Computed values

[rev-vdW-DF2] monoclinic ReMoS₃Se (Pm, monoclinic), 2D sheet, 2 layers (remark: doubtful): workfunction = 4.40 eV
[DFT (PBEsol)] Ba3HfTi2O9 (Cm), neutral O vacancy (site 1 of 6), 30-atom cell: mean radial displacement of the defect's first coordination shell (positive outward) = 0.190 angstrom, maximum host-atom displacement Δr_max = 0.217 angstrom